TiAgAl₃ in #156 by PET-MAD-S 1.6 (machine-learned potential) (remark: without LO-TO splitting) => maximum zone-center phonon frequency (no LO-TO splitting) 353 cm⁻¹
SnHgSe₂ in #123 by LDA => density of states within about 0.2 eV of the Fermi energy 0.254 states/eV per atom, mean magnitude of the group velocity on the Fermi surface 7.937 10⁵ m/s
SrInVF₆ in #149, in the unit cell of CaInVF₆ by HSE06 => mean distance to the closest neighbouring atom 2.079 angstrom, average nearest-neighbor distance at the 6-coordinate Sr site 2.376 angstrom
AgInSn5 in P4/mmm by PET-MAD-S 1.6 (machine-learned potential) => lowest zone-center optical phonon frequency (negative if imaginary) -27.85 cm⁻¹
Ag8CuBi3 in P3m1 by r2SCAN => heat of formation 0.23 eV per atom
Ta₇Au₆ in #166 by EAM (force field) (remark: without LO-TO splitting) => maximum zone-center phonon frequency (no LO-TO splitting) 202 cm⁻¹
Sn₂GeSi₅ in #38 by PET-MAD-S 1.6 (machine-learned potential) => heat of formation 0.12 eV per atom
C10H14FeN4O12 in P-1, at 4 GPa by PBEsol+SOC => total magnetic moment per atom 0.10 μB per atom